Within transition-state theory on ωB97M-V//PBE0-D3(BJ), the gas-phase reaction BF3 + NH3 → BF2(NH2) + HF (remark: not checked against measurements; the barrier from the reactants' complex may be much higher) is found to have a log10 of the effective first-order rate constant in s⁻¹ for 100 Pa of coreactant at 200 °C of -4.0, a log10 of the effective first-order rate constant in s⁻¹ for 100 Pa of coreactant at 300 °C of -2.8 and a log10 of the effective first-order rate constant in s⁻¹ for 100 Pa of coreactant at 400 °C of -1.9.
Within transition-state theory on ωB97M-V//PBE0-D3(BJ), the gas-phase reaction Ru(MeCp)(dmpd) + H2 → Ru(MeCp)H + Hdmpd (dmpd: 2,4-dimethylpentadienyl) (remark: not checked against measurements; the saddle lies below the separated products; unsure, as CCSD(T) disagrees; oxidative addition wasn't searched) is found to have a log10 of the effective first-order rate constant in s⁻¹ for 100 Pa of coreactant at 200 °C of -17.2, a log10 of the effective first-order rate constant in s⁻¹ for 100 Pa of coreactant at 300 °C of -13.6 and a log10 of the effective first-order rate constant in s⁻¹ for 100 Pa of coreactant at 400 °C of -11.0.